TASK run on ScInS2 (R-3m, no. 166), (11-20)-oriented surface, film 5.5 angstroms in thickness finished: conduction band minimum below the vacuum level = 3.07 eV